## BeWN2 (R3m)
DFT (r2SCAN) results
hole mass in the heaviest direction: 0.93 mₑ
density-of-states mass of the holes: 0.47 mₑ
holes' distance to the next band at their edge: 3.00 eV
holes' least distance to the next band, among the states near their edge: 3.00 eV
limited density-of-states mass of the electrons: 3.07 mₑ

## RbNaSO4 (Cm)
r²SCAN+rVV10 results
density: 3.14 g/cm³
cohesive energy: 4.33 eV/atom

## zirconium dialuminide (ZrAl2) (Fd-3m)
DFT (PBE) results
net moment: 0.00 μB/atom

## Cu2P2SeS (Cc)
r²SCAN, of the electrons alone results
refractive index: 3.548
birefringence: 0.129

## NbO2I (P21/m)
r²SCAN, of the electrons alone, at long wavelengths results
birefringence: 0.267
refractive index: 2.517

## ThAlSiC2 (P3m1), wavelength: 633, thickness: 10
DFT (r2SCAN) results
chroma C*: 7
share of sunlight that a flat surface absorbs: 45 %
transmittance of daylight through a film 10 nm thick: 23 %
width of the hyperbolic range of photon energy: 0.00 eV
contrast of the reflectance between polarisations at 633 nm: 4 points

## anticotunnite sodium sulfide
DFT (r2SCAN) results
density: 2.04 g/cm³
energy above competing phases: 35 meV/atom
cohesive energy: 2.94 eV/atom
experimental value: Na2S (Fm-3m): density = 1.9 g/cm³, cohesive energy = 2.94 eV per atom (heats of formation)

## MgSiS3 (C222), temperature: 300
Boltzmann equation in PET-MAD (on a structure that the potential relaxed and DFT didn't) results
mean lattice thermal conductivity at 300 K by the Boltzmann equation in a learned potential: 8.70 W/(m K)
lattice thermal conductivity in its best direction at 300 K by the Boltzmann equation in a learned potential: 11.20 W/(m K)
lattice thermal conductivity in its worst direction at 300 K by the Boltzmann equation in a learned potential: 6.10 W/(m K)
ratio of the best direction's lattice thermal conductivity to the worst's at 300 K by the Boltzmann equation in a learned potential: 1.84
mean lattice thermal conductivity with one isotope of each element at 300 K by the Boltzmann equation in a learned potential: 8.90 W/(m K)
mean width of the phonons, as a share of their frequency, at 300 K by the Boltzmann equation in a learned potential: 0.8 %